Computed values

r²SCAN run on Pca2₁ HfO2 with 12.5% La on cation sites and 6.25% F on anion sites, zero stress, single Hf28La4O60F4 SQS, lowest-energy unconstrained switching path found, 32 f.u. reversed (remark: not checked against measurements) finished: switching barrier = 46.9 meV per formula unit
PBEsol run on wurtzite AlN with Sc on 8.33% of the cation sites, (0001) film at 0% biaxial strain, one quasi-random Al44Sc4N48 cell, lowest unconstrained path found for polarization reversal in 48 formula units (remark: not checked against measurements) finished: switching barrier = 81.6 meV per formula unit
HSE06 on r2SCAN+rVV10 geometries run on polar orthorhombic (Pca21) HfO2 with Ta on 3.12% of the cation sites and N on 1.56% of the anion sites, stress-free, one quasi-random Hf31TaO63N cell, lowest unconstrained path found for polarization reversal in 32 formula units (remark: not checked against measurements) finished: switching barrier = 69.8 meV per formula unit
r²SCAN run on polar orthorhombic (Pca21) ZrO2 with Dy on 6.25% of the cation sites and compensating vacancies on 1.56% of the O sites, 0 GPa, one Zr30Dy2O63 quasirandom supercell, spatially uniform +P to −P switching, cross-plane oxygen motion through Pbcm (remark: not checked against measurements) finished: switching barrier = 143.1 meV per formula unit, energy of the reversed state relative to the start, with the dopants left in place = 2.8 meV per formula unit, spontaneous polarization (half the charge switched along c) = 67.7 μC/cm²